First-principles data

We ran r²SCAN on an O atom (bonded to 2 Ga and 1 Zn; 2.79 Å from the defect) at an O vacancy holding one H (charge -1; as H on metal; the missing O was bonded to 1 In, 2 Ga and 1 Zn; nearest metals Ga at 1.8 Å, In at 2.5 Å, Ga at 2.5 Å, Zn at 2.7 Å and Zn at 2.9 Å) in amorphous InGaZnO4 of low density (5.53 g/cm³) (remark: not checked against measurements; a learned potential made the glass; it may ionize in a larger cell; metals trap two of the electrons, and in HSE06 such forms are almost never as stable as charge +1; includes a lasting rearrangement of the glass; without the cell's charged background, about 0.2 eV higher per unit of positive charge; with the core hole its sign may differ) and found that its initial-state chemical shift of the O 1s binding energy from its mean in the defect-free film is 0.17 eV and its O 1s binding energy shift in the initial-state approximation, relative to the same atom without the defect is 0.08 eV.